Simulation summary

We ran r2SCAN meta-GGA on La6WO12 (space group R-3) (T = 300 K) and found that its upper cut-off frequency enclosing 50% of the integrated spectral thermal conductivity κ(ω) is 53 cm^-1 and its upper cut-off frequency enclosing 90% of the integrated spectral thermal conductivity κ(ω) is 133 cm^-1.
We ran r2SCAN meta-GGA on KV5S8 (space group Cm) (at 300 K) and found that its median heat-carrier MFP is 30 nm, its median group velocity of heat-carrying phonons is 3.0 km/s and its thermal-conductivity-weighted median phonon lifetime is 9.0 ps.
We ran r2SCAN meta-GGA on SmBi2O4Cl (space group P4/mmm) and found that its Sm root mean square displacement (1D RMSD) at 0 K is 0.032 Å, its Bi root mean square displacement (1D RMSD) at 0 K is 0.030 Å, its O root mean square displacement (1D RMSD) at 0 K is 0.056 Å and its Cl root mean square displacement (1D RMSD) at 0 K is 0.067 Å.
When CuPt-ordered InGaP2 (space group R3m) is calculated with r2SCAN meta-GGA, the average ħω_LO is 44 meV.